Formula, Symmetry, Case, Theory, Remark, Result
niobium vanadium oxide (NbVO5), Cc, "N(O) (site 3 of 5), 3.33% N substitution", PBE+U, -, computed width of the largest electronic gap close to EF 1.006 eV; computed energy gap between occupied and unoccupied states 0.915 eV
niobium tungsten sulfide (NbWS4), P-6m2, "Sb(Nb), sublattice concentration 1/4", rVV10, -, a-axis length 3.339 Å; lattice parameter c 12.36 Å; mean dopant-site bond length (CN = 6) 2.641 Å; ΔV/V (per-atom volumes) 3.107 %
alpha-VSO5, P4/n, "Vac(O)[0] (1-fold site), periodic cell with 28 atoms", r2SCAN, doubtful: two programs disagree under PBEsol, largest single-site spin moment (m_max) 2.032 μ_B
In3Al2GaZn3O12, Cm, -, PBE, -, average bond length from Ga to its 5 closest atoms 1.977 Å; average bond length from Al to its 5 closest atoms 1.892 Å